DFT results

Within r²SCAN, a Zn atom (bonded to 5 O; 3.39 Å from the defect) at an O vacancy holding one H (charge +1; as H on metal; the missing O was bonded to 2 In, 1 Ga and 1 Zn; nearest metals Ga at 1.8 Å, Zn at 2.2 Å, In at 2.6 Å, In at 2.8 Å and Ga at 3.3 Å) in a-InGaZnO$_{4}$ obtained at a quenching rate of 270 K ps⁻¹ (remark: such values missed their lab check; a learned potential made the glass) is found to have a quadrupole coupling C_Q of ⁶⁷Zn of 12.9 MHz and a field-gradient asymmetry η of 0.88.
A Zn atom (bonded to 5 O; 3.30 Å from the defect) at an O vacancy holding two H (charge +2; as one H on metal and a hydroxyl; the missing O was bonded to 1 In, 1 Ga and 1 Zn; nearest metals Ga at 2.1 Å, Zn at 2.5 Å, In at 2.7 Å, Zn at 3.3 Å and Ga at 3.5 Å) in amorphous In-Ga-Zn oxide (In:Ga:Zn = 1:3:6) was studied in LAK on r2SCAN geometries (remark: such values missed their lab check; a learned potential made the glass), where its quadrupole coupling C_Q of ⁶⁷Zn equals 22.7 MHz.